rocksalt zirconium mononitride, (1 1 0)-oriented surface, slab thickness = 13.0 Å
functional: DFT-PBEsol
N(E) within ~0.2 eV of E_F: 0.446 states/eV per atom